First-principles data

Calculations on HBr adsorbate on a clean RuO2(110) substrate (coverage 0.85 per nm², reacted: split into Br (on Ru) and H (on O), 1 Br-H bond opened) with r2SCAN+rVV10 (remark: the slab's magnetism is unchecked; the slab's magnetism is probably much exaggerated) yield a summed Bader charge over the original adsorbate atoms of 0.16 e, a ΔΦ of 0.30 eV and an absolute Hirshfeld spin moment of the adsorbate of 0.07 μB.

Calculations on F2 adsorbate on a clean AlN(10-10) substrate (coverage 1.08 per nm², reacted: split into 2 × F (on Al), 1 F-F bond opened) with r2SCAN+rVV10 yield a summed Bader charge over the original adsorbate atoms of -1.84 e and a vacuum level shift upon adsorption of 0.78 eV.